First-principles data

## SnSb$_2$O$_6$ (R3, rhombohedral), R3 chemical order, 35% hetero-pairs
LDA results
remark: doubtful: it includes the strain energy of another functional's geometry
E$_f$: -1.6 eV/atom

## Ta$_2$LiRbO$_6$ (R32, rhombohedral)
PBE results
remark: doubtful: it includes the strain energy of another functional's geometry
E$_f$: -2.6 eV/atom

## B$_5$N$_2$As$_3$ (Imm2, orthorhombic)
PBE results
E$_f$: 0.0 eV/atom

## Ru3Cu2NiAl6 (Cmmm)
PBEsol results
E$_f$: -0.6 eV/atom

## FeTa$_3$S$_6$ (P6$_3$22, hexagonal), FM
r2SCAN results
remark: doubtful: it includes the strain energy of another functional's geometry
E$_f$: -1.1 eV/atom

## Na2TaNbS6 (R3)
SevenNet-0 (machine-learned potential) results
E$_f$: -0.9 eV/atom

## Hf$_2$SrBaO$_6$ (P4/mmm, tetragonal)
PBE results
E$_f$: -3.4 eV/atom

## ZnCd$_2$O$_3$ (Immm, orthorhombic)
MACE-MPA-0 (machine-learned potential) results
E$_f$: -1.2 eV/atom

## TiZrHfN$_3$ (P3m1, trigonal)
r2SCAN results
E$_f$: -2.0 eV/atom

## Ti3NiSi8 (Cmmm)
r2SCAN results
remark: doubtful: it includes the strain energy of another functional's geometry
E$_f$: -0.3 eV/atom

## ordered Ge$_{0.5}$Si$_{0.5}$O$_2$ (Cc, monoclinic)
LDA results
remark: doubtful: it includes the strain energy of another functional's geometry
E$_f$: -2.4 eV/atom

## Ta2Nb2TiC5 (Cm)
PBE results
E$_f$: -0.7 eV/atom

## CuPb3Se2Te2 (Pm)
PBEsol results
E$_f$: -0.2 eV/atom

## Mg$_6$SSe$_5$ (P3m1, trigonal)
PET-MAD-S 1.6 (machine-learned potential) results
E$_f$: -1.5 eV/atom

## D022 TaAl3 (I4/mmm)
PBEsol results
E$_f$: -0.3 eV/atom
experimental value: formation enthalpy -26.1 kcal/mol, or -0.283 eV/atom (298 K)

## Pb$_3$Si$_4$C$_3$Ge$_4$ (R3m, rhombohedral)
r²SCAN+rVV10 results
E$_f$: 0.5 eV/atom

## WC-type molybdenum mononitride (P$\bar{6}$m2, hexagonal)
PET-OMAD-S (machine-learned potential) results
remark: doubtful: it includes the strain energy of another functional's geometry
E$_f$: -0.5 eV/atom
experimental value: MoN (phase not stated): formation enthalpy -17 kcal/mol

## ordered In$_{0.5}$Ga$_{0.5}$S (P$\bar{6}$m2, hexagonal)
LDA results
remark: doubtful: it includes the strain energy of another functional's geometry
E$_f$: -0.6 eV/atom

## Ga$_2$YLaO$_6$ (I$\bar{4}$2m, tetragonal)
r²SCAN+rVV10 results
E$_f$: -3.0 eV/atom

## LiYCu4 (F-43m)
r2SCAN results
remark: doubtful: it includes the strain energy of another functional's geometry
E$_f$: -0.2 eV/atom

## La2CoCuSb4 (P-4m2)
MACE-MPA-0 (machine-learned potential) results
E$_f$: -0.7 eV/atom

## Ti2Co2GeSi (P-6)
PET-OMat-S (machine-learned potential) results
E$_f$: -0.7 eV/atom

## Mg3Zn5O8 (Pm), Pm order with 42% unlike pairs
PBEsol results
E$_f$: -2.0 eV/atom

## ordered InSb$_{0.5}$P$_{0.5}$ (P$\bar{4}$m2, tetragonal)
PBE results
E$_f$: -0.1 eV/atom

## Al$_5$InN$_6$ (P3m1, trigonal)
PET-OMat-S (machine-learned potential) results
E$_f$: -1.1 eV/atom

## AlInO$_3$ (R3m, rhombohedral)
WC results
remark: doubtful: it includes the strain energy of another functional's geometry
E$_f$: -2.2 eV/atom

## ordered In$_{0.75}$Ga$_{0.25}$P (P$\bar{4}$3m, cubic)
PBE results
E$_f$: -0.3 eV/atom

## AlIn$_3$PAs$_3$ (P3m1, trigonal)
PBE+D3 results
E$_f$: -0.3 eV/atom

## Sn2NCl (R-3m)
LDA results
E$_f$: -0.4 eV/atom

## Ni$_2$Fe (Fd$\bar{3}$m, cubic)
MACE-MPA-0 (machine-learned potential) results
E$_f$: 0.1 eV/atom

## ScBN$_2$ (R32, rhombohedral)
rev-vdW-DF2 results
E$_f$: -1.1 eV/atom

## Ga$_2$AlPAs$_2$ (Imm2, orthorhombic)
MS2 results
remark: doubtful: it includes the strain energy of another functional's geometry
E$_f$: -0.5 eV/atom